Computed values

At the r²SCAN, of the electrons alone, at long wavelengths level, orthorhombic RbB₂F₇ (space group Imm2) shows a birefringence of 0.016 and a refractive index of 1.293. According to r²SCAN, of the electrons alone, at long wavelengths, rhombohedral MgZnSi₂O₆ (space group R3̄) has a birefringence of 0.002 and a refractive index of 1.541.